DFT results

[r2SCAN+rVV10] TiMoS2Te2 in P-6m2, hexagonal: volume per atom = 22 Å^3/atom
[HSE06] Sb4N6Se in Pnnm, orthorhombic, at 2 GPa: volume per atom = 15 Å^3/atom
[PET-OMAD-S (machine-learned potential)] MgIn7La4Pt2Li2 in P1, -0.5% biaxial strain in the (001) plane: volume per atom = 23 Å^3/atom
[PBEsol] Sr2TeSe2 in I4/mmm, tetragonal, at 4 GPa: volume per atom = 27 Å^3/atom